DFT (r2SCAN) run on CoPt5 (P4/mmm), (101) surface, 10.6 Å film (remark: doubtful: it includes the strain energy of another functional's geometry) finished: surface energy = 1.92 J/m^2
SCAN+rVV10 run on copper zirconium fluoride CuZrF6 (C2/m), (0 0 1) slab, 12.4 Å film (remark: doubtful: it includes the strain energy of another functional's geometry) finished: surface energy = 0.29 J/m^2
DFT (LDA) run on MgYPd2 intermetallic (P4/mmm), (1 1 0) slab, 4.8 Å film (remark: doubtful: it includes the strain energy of another functional's geometry) finished: surface energy = 1.29 J/m^2
LAK run on lithium magnesium hydride LiMgH3 (R-3), (11-20) slab, 5.0 Å film (remark: doubtful: it includes the strain energy of another functional's geometry) finished: surface energy = 0.58 J/m^2
hybrid DFT (HSE06) run on rubidium ruthenium iodide Rb2RuI6 (Fm-3m), (1 1 1) slab, 6.4 Å film (remark: doubtful: it includes the strain energy of another functional's geometry) finished: surface energy = 0.04 J/m^2
HISS run on tungsten chromium boride WCrB (Immm), (1 0 0) slab, 7.6 Å film (remark: doubtful: it includes the strain energy of another functional's geometry) finished: surface energy = 4.47 J/m^2
DFT (PBEsol) run on iron aluminum silicide Fe4Al3Si (P4/mmm), (1 1 0) slab, 9.9 Å film finished: surface energy = 2.36 J/m^2
OFR2 run on La2SbO2 (I4/mmm), (1 0 1) slab, 7.7 Å film (remark: doubtful: it includes the strain energy of another functional's geometry) finished: surface energy = 0.76 J/m^2